DFT results

When PdNi$_2$Rb$_2$S$_4$ (Fmmm) is calculated with hybrid DFT (HSE06), the calculated energy band gap is 2.14 eV.
We ran r2SCAN+rVV10 on Th$_2$ScRb$_3$Te$_6$ (C2/m) and found that its density of states at the Fermi level with spin-orbit coupling is 0.57 per eV per atom.
We ran hybrid DFT (HSE06) on Rb2Pa2Te5 (Cmce) and found that its calculated smallest direct gap is 0.52 eV.
We ran DFT (r2SCAN) on RuFeCrGe (F$\bar{4}$3m) and found that its interband ε$_2$ at 3 eV is 29 and its interband ε$_2$ at 5 eV is 11.
When Zn$_8$CuPt$_2$ (Immm) is calculated with DFT (r2SCAN), the compression modulus is 119 GPa.
We ran DFT (r2SCAN) on ZnIrHf (Cmcm) and found that its n(Hf 5d) per atom summed over filled states is 3.1, its occupied Hf 5d band center relative to the Fermi level is -2.74 eV, its n(Ir 5d) per atom summed over filled states is 8.1, its occupied Ir 5d band center relative to the Fermi level is -3.08 eV, its n(Zn 3d) per atom summed over filled states is 9.9 and its occupied Zn 3d band center relative to the Fermi level is -7.58 eV.
We ran DFT (r2SCAN) on In$_2$Ba$_3$Ge$_4$ (C2/m) and found that its L* is 71, its color coordinate a* is -2, its b* value is -1 and its CIELAB chroma is 2.
When BeOsSi (I4mm) is calculated with r2SCAN shifted to the HSE06 gap, the n(0) is 3.66, the high-frequency relative permittivity is 13.4, the refractive index at 589 nm is 4.00, the birefringence Δn at long wavelengths is 0.106, the refractive-index anisotropy at 589 nm is 0.090 and the direct absorption edge (α = 1 μm⁻¹) is 2.60 eV.
When Al$_5$Cu$_2$Ca (Immm) is calculated with DFT (r2SCAN), the average interband ε₂ between 800 and 2500 nm is 23.
We ran DFT (r2SCAN) on AlZnCsF$_6$ (Imma) and found that its convex hull distance ΔE$_{hull}$ is 0.0 meV atom⁻¹, its cohesion energy is 4.56 eV/atom and its crystallographic density D$_x$ is 4.34 g/cc.
We ran DFT (r2SCAN) on Sn$_3$Pt$_4$Sr$_2$As (P$\bar{4}$m2) and found that its reflectance at 450 nm is 44 %, its reflectance at 550 nm is 58 %, its reflectance at 633 nm is 62 % and its reflectance at 650 nm is 62 %.
When Ga$_7$Cu$_2$Y$_3$ (R$\bar{3}$m) is calculated with DFT (r2SCAN), the L* is 82, the color coordinate a* is 2, the b* value is -2 and the CIELAB chroma is 2.
When In$_3$ZnY$_3$Ge$_2$ (P$\bar{6}$2m) is calculated with DFT (r2SCAN), the modulus of the germanium nuclear quadrupole coupling e²Qq/h is 47.2 MHz and the max. NQR freq. (Ge) is 7.87 MHz.
When Cs$_8$O$_3$I$_2$ (C2/m) is calculated with r2SCAN+rVV10, the nearest-neighbour bond length d(Cs–O) is 2.77 angstrom and the nearest-neighbour bond length d(Cs–I) is 3.80 angstrom.
We ran DFT (r2SCAN) on GaAuV (P2$_1$/m) and found that its magnitude of the spin contribution to the vanadium magnetic moment in the presence of SOC is 1.81 Bohr magnetons.
When Cs3Pb2NpS6 (C2/m) is calculated with r2SCAN+rVV10, the formation enthalpy is -1.29 eV/atom.
When Ag4TeSe (Amm2) is calculated with hybrid DFT (HSE06), the calculated band gap in the presence of spin-orbit coupling is 0.00 eV.
When Al$_3$Ga$_4$Mo$_2$ (C2/m) is calculated with DFT (r2SCAN), the stiffness matrix element C$_{11}$ is 254 GPa, the stiffness matrix element C$_{12}$ is 79.4 GPa, the stiffness matrix element C$_{13}$ is 87.3 GPa, the stiffness matrix element C$_{22}$ is 218 GPa, the stiffness matrix element C$_{23}$ is 132 GPa and the stiffness matrix element C$_{33}$ is 212 GPa.
We ran r2SCAN+rVV10 on HgI$_2$Cl$_8$ (C2/c) and found that its convex hull distance ΔE$_{hull}$ is 27 meV atom⁻¹, its cohesion energy is 1.75 eV/atom, its crystallographic density D$_x$ is 3.71 g/cc and its E$_{form}$ (SOC) is -0.461 eV/atom.
We ran r2SCAN+U+rVV10 on MnLiK$_2$Cl$_6$ (P$\bar{3}$m1) and found that its total magnetic moment per atom is 0.40 μ_B/atom.
We ran DFT (r2SCAN) on Zn$_3$Cu$_2$NiSc$_3$ (P$\bar{6}$2m) and found that its shear modulus of elasticity is 32.1 GPa, its elastic modulus is 87.2 GPa, its Poisson ratio is 0.36, its crystallographic density D$_x$ is 6.01 g/cc, its K is 103 GPa and its universal anisotropy index A^U is 1.9.
When ScPSe$_2$S$_2$ (P$\bar{1}$) is calculated with r2SCAN+rVV10 shifted to the HSE06 gap, the n(0) is 2.57, the high-frequency relative permittivity is 6.58, the refractive index at 589 nm is 2.77, the birefringence Δn at long wavelengths is 0.257, the refractive-index anisotropy at 589 nm is 0.343 and the direct absorption edge (α = 1 μm⁻¹) is 2.55 eV.
We ran r2SCAN shifted to the HSE06 gap on KRuO3 (R-3) and found that its n(E ⊥ c) at 589 nm is 3.12 and its index of refraction along c at a wavelength of 589 nm is 2.24.
When SrAlP (Pnma) is calculated with DFT (r2SCAN), the stiffness matrix element C$_{11}$ is 105 GPa, the stiffness matrix element C$_{12}$ is 22.4 GPa, the stiffness matrix element C$_{13}$ is 35.4 GPa, the stiffness matrix element C$_{22}$ is 105 GPa, the stiffness matrix element C$_{23}$ is 36.3 GPa and the stiffness matrix element C$_{33}$ is 105 GPa.